First-principles data

| Formula | Space group | Case | Functional | Conduction band minimum below the vacuum level [eV] | experiment |
|---|---|---|---|---|---|
| rhombohedral ordered Hg₀.₄Zn₀.₆Se₀.₆Te₀.₄ (112̄0) | R3m, rhombohedral | 8.5 Å thin film | r2SCAN | 4.11 | - |
| trigonal MgAgCl₃ (101̄0) | P3̄1m, trigonal | 5.7 Å thin film | PBEsol | 3.79 | - |
| orthorhombic PbN₃Br (010) | Pnma, orthorhombic | 8.4 Å thin film | HSE06 | 2.80 | - |
| monoclinic ordered Sc₀.₇₅Ga₀.₂₅N (010) | C2/m, monoclinic | 7.8 Å thin film | r2SCAN | 2.67 | - |
| zinc-blende AlAs | F-43m | (110) surface, 8.0 Å film | PBEsol | 4.35 | AlAs (F-43m): electron affinity = 3.5 eV (approximate value) |
| monoclinic MgPbBr₄ | P2/m, monoclinic | atomically thin sheet, layer count 2 | HISS | 3.43 | - |
| ordered Sc₀.₂In₀.₈N | - | film, in (100) orientation,, slab thickness ca. 7 Å, Miller indices {310} in the underlying cubic lattice, Ga substitution at the outermost In positions | r2SCAN | 4.94 | - |
| Ge2STe | P21/m | (010) surface, 4.0 Å film | LDA | 4.28 | - |